Computed values

Formula & Symmetry & System & Functional & Defect formation enthalpy ΔH$_f$ [eV] \\
\hline
Ag$_2$CdGeTe$_2$Se$_2$ & No. 5 & neutral vacant Ag site (VAg), Ag-rich & r2SCAN+rVV10 & 0.26 \\
Ca$_2$AlVO$_5$ & No. 46 & neutral vacant O site ($\mathrm{Va_{O}}$), O-rich & r2SCAN meta-GGA & 6.10 \\
Rb2TeSe4 & C2/m & neutral Se vacancy, Se-rich & r2SCAN meta-GGA & 0.70 \\
Cu$_4$CdZnSn$_2$S$_8$ & No. 111 & neutral vacant Zn site (VZn), Zn-rich & r2SCAN meta-GGA & 2.16 \\